DFT results

| Formula | Symmetry | System | Method | Result |
|---|---|---|---|---|
| YFe2NiZn2 | P6/mmm | - | DFT-PBE | lattice parameter along the a axis 8.756 Å; length of lattice vector c 4.188 Å |
| SiSn | I-4m2 | at 4 GPa | DFT-PBEsol | volume 20 Å³ per atom |
| Sr2BiTaO6 | Pmm2 | - | DFT-r2SCAN | computed Eg (direct) 2.467 eV |
| CrMoN2 | P63/mmc | +3.6% biaxial strain in (0001), no Poisson relaxation | DFT-r2SCAN | density of states within about 0.2 eV of the Fermi energy 0.719 states/eV per atom; energy relative to the unstrained structure 52.40 meV per atom; ⟨σ∥⟩ (tension positive) 24.31 GPa |
| Al4Sb3P | P-43m | +3% uniaxial strain along [111], other dimensions held | GLLB-SC | hole effective mass (harmonic mean over directions) 0.236 mₑ |
| AlBN2 | Amm2 | 1.5 GPa | DFT (LDA) | hole effective mass (harmonic mean over directions) 1.557 mₑ |
| anhydrous lithium hydroxide | R3m | - | GW (G₀W₀@PBE) | computed electronic band gap 7.8 eV |
| Sr2TiPbO6 | P4/mmm | - | DFT-PBEsol | formation energy per atom -2.5 eV/atom |
| BiAlPAs | P3m1 | - | PET-OMat-S (machine-learned potential) | frequency of the lowest Γ-point optical mode (negative values denote imaginary frequencies) 43.61 cm-1 |
| HfPt | Pm-3m | lattice parameters set to HfRu values | DFT-PBEsol | bulk modulus K 275 GPa |
| D023 zirconium trialuminide | I4/mmm | 5 GPa | DFT-r2SCAN | relative volume variation -4.081 % |
| TiSnF8 | - | sheet, -2% biaxial strain in its plane | PET-MAD-S 1.6 (machine-learned potential) | energy relative to the unstrained structure 9.941 meV per atom; mean in-plane stress (σxx + σyy)/2 (negative in compression) -2.640 N/m |